DFT results

monoclinic SO3 (space group P21/c) by BEEF-vdW → computed direct band gap 5.174 eV
rhombohedral V2CGe (space group R3m) by SevenNet-0 (machine-learned potential) → G_VRH 45.33 GPa, isotropic Young's modulus in the Voigt–Reuss–Hill (VRH) scheme 125.7 GPa, ΔE (vs. P63/mmc phase) 10.27 meV/atom, ν (Hill average) 0.387, vL (polycrystal) 6.163 km s⁻¹, speed of sound (shear waves, polycrystal) 2.648 km s⁻¹
monoclinic SrNbP2O8 (space group C2/m) by GGA-PBEsol → G_VRH 38.14 GPa, isotropic Young's modulus in the Voigt–Reuss–Hill (VRH) scheme 96.16 GPa, ν (Hill average) 0.261, vL (polycrystal) 5.575 km s⁻¹, speed of sound (shear waves, polycrystal) 3.172 km s⁻¹, elastic Debye temperature θD 440.6 K
rhombohedral Cs2PbSe2O8 (space group R-3m) by MACE-MPA-0 (machine-learned potential) → average volume per atom 19 Å³ per atom
orthorhombic Cs2PbBrI3 (space group Immm), +1.6% equibiaxial strain in (001), other strain components zero by GGA-PBEsol (remark: without LO-TO splitting) → ω_max(Γ) 92 cm⁻¹
cubic Rh7Ga (space group Fm-3m) by MS-B86bl → computed band-gap energy 0.0 eV
hexagonal Ti3N (space group P6322) by GFN1-xTB (tight binding) → G_VRH 67.38 GPa, isotropic Young's modulus in the Voigt–Reuss–Hill (VRH) scheme 180.1 GPa, c11 268.5 GPa, c12 143.1 GPa, c13 135.7 GPa, c33 284.3 GPa
orthorhombic SrO4Br2 (space group Ccce) by r²SCAN+D3(BJ) → E_form -1.0 eV/atom
rhombohedral WNb3C3 (space group R3m) by MACE-MPA-0 (machine-learned potential) → E_form -0.4 eV/atom
IrPt2Ni (space group Pmmm) by PBEsol+SOC → computed band-gap energy 0.0 eV
tetragonal Cu2HgSiSe4 (space group I-42m) by HSE → E_form -0.4 eV/atom
tetragonal MgLu2SiO6 (space group I4/m) by r²SCAN+D3(BJ)-ATM (remark: doubtful: it includes the strain energy of another functional's geometry) → E_form -3.4 eV/atom
rhombohedral Zr3S2Se4 (space group R3), [0001] axis strained uniaxially by -2% by r²SCAN+D3(BJ) → a 6.497 angstrom, c-axis length 17.89 angstrom, crystallographic density Dx 4.980 g/cm^3, mean NN distance 2.615 angstrom, smallest first-neighbour distance of selenium 2.684 angstrom, longest center-to-vertex distance in the Se coordination polyhedron 2.695 angstrom
CdSnN2 (space group I-42d) by HSE → computed direct band gap 0.647 eV
cubic LiHfPtTl (space group F-43m) by r²SCAN → computed band-gap energy 1.1 eV
RbMgN3O6 (space group R3) by HSE06+BSE → binding energy of the first direct exciton 3.283 eV, first bright exciton energy EX 3.539 eV